Formula, Space group, Case, Theory, Result
InAlIr2O8, No. 2, -, DFT (PBEsol), formation energy -1.43 eV per atom
Bi2Sb2SeTe5, No. 12, "neutral point defect F_i, 30-atom cell, from the pure elements", rVV10, formation energy -2.02 eV